| Crystal | Symmetry | Case | Method | Remark | Result |
|---|---|---|---|---|---|
| TaZr$_3$Se$_8$ | C2/m, #12 | free-standing 2D crystal, 2 layers | rVV10 | - | cleavage energy 0.44 J/m2 |
| CuTa$_4$Te$_4$Se$_4$ | I$\bar{4}$m2, #119 | neutral point defect V$_{Te}$, 26-atom cell | r2SCAN+D3(BJ)-ATM+SOC | doubtful: the average over energy may be far from the value at the Fermi level itself, and can even change the other way | density of states within about 0.4 eV of the Fermi level 0.422 states/eV per atom |
| AlZn$_2$CaSi(100) | I$\bar{4}$m2, #119 | 8.0 Å film | r2SCAN+rVV10 | - | work function 4.09 eV |
| LaIrAuAl5 | Imm2 | neutral Au vacancy, 32-atom cell, from the pure elements | PET-OMAD-S (machine-learned potential) | - | formation energy 1.91 eV |